First-principles data

r2SCAN meta-GGA predicts that the nitrogen-on-oxygen substitutional defect in In2O3 (amorphous) (at an O site with original In–O bond lengths of 2.04, 2.05 and 2.10 Å) (remark: a learned potential made the glass; not checked against measurements, and a related check on crystals missed; a single hole may be bound too weakly; one site in one model; may include the glass's own relaxation) has a (+/0) thermodynamic transition level below the conduction band edge of -0.38 eV, a (0/-) thermodynamic transition level below the conduction band edge of 0.16 eV, a (+/0) thermodynamic transition level above the valence band edge of 1.56 eV and a (0/-) thermodynamic transition level above the valence band edge of 1.02 eV.

optB88-vdW//rev-vdW-DF2 gives the I-transfer step from adsorbed SiHI2 to the Mo(111) surface, SiHI2* → SiHI* + I* (remark: the same calculation in rev-vdW-DF2 missed its lab check; the saddle is mainly another motion than the bond's breaking; a reactant or product has no intact minimum; further bonds break past the saddle) a forward activation barrier from the adsorbed reactant of 0.05 eV.

r2SCAN with a full core hole predicts that an O atom (neighbours Zn at 1.89 Å (which has 4 O), Zn at 1.92 Å (4 O), Zn at 2.03 Å (4 O), Ga at 2.07 Å (5 O)) in amorphous In-Ga-Zn-O (In:Ga:Zn = 1:3:2) (no defects, quench #4, broadening = 1 eV, energy calibrated to expt. ZnO peak) (remark: not checked against measurements; a learned potential made the glass) has a σ_peak (O K-edge absorption, 1st of 3 peaks) of 1.05 Mb, a X-ray absorption cross-section σ at the 2nd of 3 O K-edge peaks of 0.76 Mb and a σ_abs at the 3rd of 3 O K-edge peaks of 0.76 Mb.

r2SCAN meta-GGA gives an O atom (bonded to 2 In, 1 Ga and 1 Zn; 3.17 Å from the defect) (the lower in shift of 2 such) at an O vacancy (charge +2; the missing O was bonded to 2 Ga and 1 Zn; nearest metals Zn at 2.3 Å, Ga at 2.5 Å, Ga at 2.7 Å, In at 3.3 Å and Ga at 3.8 Å) in a-InGaZnO4 (low density, 5.24 g/cc) (remark: not checked against measurements; a learned potential made the glass; includes a lasting rearrangement of the glass; without the cell's charged background, about 0.2 eV higher per unit of positive charge; with the core hole its sign may differ) an initial-state O 1s core-level binding energy shift relative to the O average in the defect-free film of 0.23 eV and an initial-state O 1s core-level shift (CLS) from the same atom's binding energy in the pristine structure of 0.22 eV.

HISS gives the Cl_O defect in a-In-Ga-Zn-O with a cation ratio of In:Ga:Zn = 1:1:4 (O site, d(O–Zn) = 1.97, 1.97 Å and d(O–In) = 2.08, 2.48 Å in the defect-free cell, E_F = E_CBM, chemical potentials from ½Cl2 and ½O2) (remark: a learned potential made the glass; not checked against measurements; one site in one model; includes a lasting rearrangement of the glass) a formation energy of the defect in the +1 charge state of 1.48 eV and a formation energy of the defect in the -1 charge state of 2.76 eV.

RPBE + defect scattering theory gives an Al-on-Hf antisite (Al_Hf) in Al3Hf (I4/mmm, no. 139) (D0_22 structure) (remark: not checked against measurements) a direction-averaged residual resistivity per atomic percent in the dilute limit of 26.5 μΩ cm per at.%.

r2SCAN meta-GGA predicts that a Zn atom (bonded to 4 O; 3.81 Å from the defect) at an O vacancy holding one H (charge +1; as H on metal; the missing O was bonded to 2 In and 2 Zn; nearest metals Zn at 2.0 Å, In at 2.3 Å, Zn at 2.4 Å, In at 2.5 Å and Zn at 2.9 Å) in amorphous In-Ga-Zn-O (In:Ga:Zn = 5:1:6) (remark: such values missed their lab check; a learned potential made the glass) has a ⁶⁷Zn C_Q of 17.2 MHz and an EFG asymmetry parameter η of 0.76.

r2SCAN+rVV10//rev-vdW-DF2 predicts that the reaction cyclo[C(C(C)(CH2))CHCHC(CH2)CHCH]* → cyclo[C(C(C)(CH))CHCHC(CH2)CHCH]* + H* on Ru(0001) (remark: not checked against measurements) has a Δ_rE for separately adsorbed species of 0.05 eV.

ωB97M-V/SMD//B3LYP-D4 predicts that the first transition state in the aqueous cleavage of the Si-O bond of SiF3-OAs(OH)2 (a cluster model of arsenic-doped oxide) by acid hydrolysis with H3O⁺ (3 further explicit waters, etchant at 1 mol/L, associative path; at this point: Si-O forms) has a Si-O Wiberg bond order (bond to the leaving group) of 0.78, an IAO charge on the central Si atom of 2.06 e, an IAO charge on the leaving O of -0.96 e and a Si-O WBO (bond being formed) of 0.22.

DD-PBE0 on HSE06 geometries predicts that Fe on the Si site (Fe_Si) in β-Si3N4 (P63/m, no. 176) (charge -2, spin 2, about Cs symmetry, nucleus: Fe with 4 N at 1.95 to 1.97 Å, part of the defect and with the most spin) (remark: transition-metal guests' couplings missed their lab check; the orbital term is left out, and may be large) has an isotropic ⁵⁷Fe hyperfine coupling constant A_iso of -14.9 MHz and an iron-57 axial hyperfine constant (A∥ − A_iso)/2 of -5.48 MHz.

rev-vdW-DF2//r2SCAN+rVV10 gives the reaction Co(CH3)2* → Co(CH3)2(g) at the added Co atom (originally bonded to 4 Cl) on CoCl2(10-14) slab with one more CoCl2 unit (lateral cell area of 1.49 nm²) (remark: not checked against measurements; another spin state is close in energy; its electronic state is in doubt) a desorption energy (E_des) of the etch product of 2.50 eV.

LDA on r2SCAN+rVV10 geometries gives a shorted capacitor of polar (Pca21) ZrO2 (111) between N-ended WN(0001) electrodes (6 cation planes thick, NiAs-type WN strained to fit the film, abrupt single-domain model, polarization counted from cubic fluorite) (remark: not checked against measurements; an electrode reconstructed) an out-of-plane E-field in the film (negative if depolarizing) of -5.3 MV/cm.

B2GP-PLYP-D3(BJ)//ωB97X-D3(BJ) predicts that the gas-phase dissociative electron attachment e⁻ + Sc(MeCp)2 → Sc(MeCp)⁻ + MeCp (remark: not checked against measurements) has a thermochemical reaction threshold ΔE(0 K) of 3.99 eV.

CCSD(T)//ωB97X-D3(BJ) predicts that the gas-phase dissociative ionization e⁻ + MeOH → OCH3⁺ (rearranged) + H + 2 e⁻ (parent molecule: methanol) has a thermochemical reaction threshold ΔE(0 K) of 11.58 eV.

B2GP-PLYP-D3(BJ)//ωB97X-D3(BJ) predicts that gaseous W(CO)2(PH3) (name: dicarbonyl(phosphine)tungsten) (remark: not checked against measurements) has a vertical IP of 7.43 eV, a VEA of 1.39 eV, an EA (adiabatic) of 1.49 eV and a vertical electron detachment energy of the anion of 1.51 eV.

scalar-relativistic r2SCAN gives the Nb + Pd system (two neutral atoms in free space) (lowest of the calculated electronic states) an energy of the HOMO with the atoms 1.3 Å apart of -3.62 eV, an energy of the HOMO with the atoms 1.4 Å apart of -3.67 eV, an energy of the HOMO with the atoms 1.5 Å apart of -3.72 eV, an energy of the HOMO with the atoms 1.6 Å apart of -3.75 eV, an energy of the HOMO with the atoms 1.8 Å apart of -3.79 eV and an energy of the HOMO with the atoms 2 Å apart of -3.79 eV.

transition-state theory on rev-vdW-DF2//r2SCAN+rVV10 predicts that the reaction Al(CH3)3(g) → Al(CH3)2* + CH3* (dissociative adsorption) at two atoms of one trimer (bare As and bare As) on (2×2) reconstruction of clean GaAs(111)B (1.66 nm² slab cell) (remark: r2SCAN+rVV10 missed its lab check on barriers) has a decadic logarithm of the rate per available site in 1/s, from the gas phase over the barrier, at 1 Torr and 400 °C of -6.7, a decadic logarithm of the rate per available site in 1/s, from the gas phase over the barrier, at 1 Torr and 550 °C of -5.4, a decadic logarithm of the rate per available site in 1/s, from the gas phase over the barrier, at 1 Torr and 700 °C of -4.4, a log₁₀ of the first-order rate constant for reaction from the adsorbed state, in s⁻¹, at 400 °C of 1.6, a log₁₀ of the first-order rate constant for reaction from the adsorbed state, in s⁻¹, at 550 °C of 3.5 and a log₁₀ of the first-order rate constant for reaction from the adsorbed state, in s⁻¹, at 700 °C of 4.9.

HSE06 on r2SCAN+rVV10 geometries predicts that a freestanding (010)-oriented nonpolar Pbcn HfO2 thin film with a thickness of 2 cation layers (indexing cell: 4.9 × 5.7 × 5.2 Å, adsorbates: none) (remark: this method missed its lab check; the k-mesh can miss a band edge) has a bulk-referenced ionization potential (average of the two surfaces) of 8.61 eV.

RPA@PBEsol//r2SCAN+rVV10 gives atomic H adsorbed on bare C54-TiSi2(001) (adsorbate density 0.64 nm^-2) (remark: not checked against measurements; the thin slab distorts; the surface is metastable, as it has a lower form) an electronic adsorption energy ΔE_ads, exothermic negative of -2.49 eV.

r2SCAN-D4//PBE0-D3(BJ) predicts that the gas-phase reaction V(NMe2)4 + HF → VF(NMe2)3 + HNMe2 (remark: not checked against measurements) has a ΔH(298 K) of reaction of -81.9 kJ/mol.

PBEsol on HSE06 geometries gives B on the C site (B_C) in 4H-SiC (4H polytype, charge 0, spin 1/2, on the quasi-cubic site of C, about C1 symmetry, nucleus: C with 4 Si at 1.89 to 1.91 Å, 3.06 Å from the atom with the most spin, mean of 2 alike) an isotropic HFCC for ¹³C of 10.2 MHz, a dipolar ¹³C hyperfine coupling constant T (A∥ = a_iso + 2T) of 9.17 MHz and a N↑ − N↓ in the atom's Voronoi cell of 0.085 electrons.

HSE06+rVV10 on r2SCAN+rVV10 geometries gives single Ca adatom on a free-standing pristine InSe monolayer (remark: not checked against measurements; may not be converged) a penetration barrier through the sheet from the most stable site of 2.16 eV.

DFT (PBEsol) predicts that polar orthorhombic (Pca21) HfO2 with Cr on 18.8% of the cation sites and compensating vacancies on 4.69% of the O sites (stress-free, one quasi-random Hf26Cr6O61 cell, single domain, axis 1 the long one and 3 along the polarization as counted from fluorite) (remark: not checked against measurements; uncertain, as one strain is very soft) has a d33 of -4.5 pm/V, a d31 of -0.9 pm/V, a d32 of -1.6 pm/V, a d15 of -6.0 pm/V and a d24 of 5.8 pm/V.

r2SCAN + Boltzmann transport predicts that Al-terminated CsCl-type RuAl(100) with 16.1 O atoms per nm², deposited at random and annealed (mean of 2 samples, 142 Å² surface cell) (remark: this method missed its lab check on pure metals; a wider cell would probably scatter more) has a complement of the specularity parameter, 1 - p (0 for specular scattering) of 0.451 and a slope of film resistivity versus inverse thickness per surface, thick-film limit of 3.76 μΩ cm nm.

r2SCAN+rVV10//rev-vdW-DF2 gives the reaction Ti(N(CH3)2)2* → Ti(N(CH3)2)* + N(CH3)2* on Al-terminated Al3Ti(110) (remark: this method puts whole depositions too far uphill; may include the slab's own magnetism; the program warned about an electronic state) a Δ_rE for separately adsorbed species of 0.58 eV.

rev-vdW-DF2//r2SCAN+rVV10 predicts that the reaction RuCpEt(CO)2 → Ru(C5H5)Et(CO)* + CO (RuCpEt(CO)2 = dicarbonyl(cyclopentadienyl)(ethyl)ruthenium) on amorphous Ta2O5 film surface with an areal OH density of 4.7/nm² (lateral cell area: 1.27 nm²) (remark: not checked against measurements; one patch of a glass that a learned potential made; the slab has a lower form) has an energy change of reaction from isolated reactants to adsorbed products of 1.08 eV, a reaction energy including product desorption, relative to the separated reactants of 1.27 eV and a product desorption energy of 0.18 eV.

DD-PBE0 on HSE06 geometries predicts that Al on the Si site (Al_Si) in quartz (SiO2) (P3221, no. 154) (charge 0, spin 1/2, about C1 symmetry, nucleus: Si with 4 O at 1.60 to 1.62 Å, 3.99 Å from the atom with the most spin) (remark: HSE06, which gave the structure, may spread the hole too far) has a N↑ − N↓ in the atom's Voronoi cell of 0.000 electrons.

r2SCAN meta-GGA gives an O atom (neighbours Ga at 1.86 Å (which has 4 O), Ga at 1.87 Å (4 O), In at 2.17 Å (6 O)) in amorphous In-Ga-Zn oxide (In:Ga:Zn = 2:2:1) (defect-free, quenched sample 8) (remark: not checked against measurements; a learned potential made the glass) an initial-state O 1s core-level binding energy shift relative to the O average in the defect-free film of 0.54 eV.

r2SCAN with HSE06 band edges gives an Ar interstitial (Ar_i) in polar orthorhombic ZrO2 (under the most favourable growth conditions for the dopant, Δμ_Ar = 0 eV relative to the elemental phase) (remark: a lower state may be missing; an unsure finite-size correction; not checked against measurements) a ΔE_f(q = +4) with the Fermi energy at the VBM of 2.50 eV.

r2SCAN with half a core hole gives an O atom (neighbours Ga at 1.87 Å (which has 4 O), Ga at 1.91 Å (4 O), Ga at 1.93 Å (5 O); 2.3 Å from the defect) at an O vacancy (charge +2; the missing O was bonded to 3 Ga; nearest metals Ga at 2.0 Å, Ga at 2.1 Å, Ga at 2.7 Å, Ga at 3.0 Å and Ga at 3.0 Å) in amorphous Ga2O3 (1 eV smearing, energy calibration from the experimental ZnO peak position) (remark: such values missed their lab check; a learned potential made the glass) an O K-edge absorption onset at a cross section of 0.25 Mb of 533.13 eV, a normalized first moment of the O K-edge XAS spectrum over 528–548 eV of 539.14 eV, a 1st peak energy in O K-XANES (of 3 peaks) of 534.7 eV, an energy position of oxygen K-edge XANES peak 2 of 3 of 537.2 eV and an O K-edge XANES peak position (peak 3 of 3) of 543.4 eV.

r2SCAN meta-GGA predicts that polar orthorhombic (Pca21) HfO2 with Sr on 3.12% of the cation sites and compensating vacancies on 1.56% of the O sites ((111) film at -2% biaxial strain, one quasi-random Hf31SrO63 cell) (remark: not checked against measurements) has a calculated VBM–CBM gap (counting any defect levels) of 4.22 eV.

HSE06 hybrid DFT gives Ge on Sn's site beside a vacancy of S in free-standing monolayer 1T-SnS2 (remark: such sites, shapes and spins missed their lab check) a spin magnetic moment per supercell, charge state 0 of 0.0 Bohr magnetons, a nearest-neighbor Ge–S distance in charge state 0 of 2.42 angstrom, a net Bader charge of Ge in the 0 charge state of 0.91 e, a spin magnetic moment per supercell, charge state -1 of 1 Bohr magnetons, a nearest-neighbor Ge–S distance in charge state -1 of 2.21 angstrom and a net Bader charge of Ge in the -1 charge state of 1.47 e.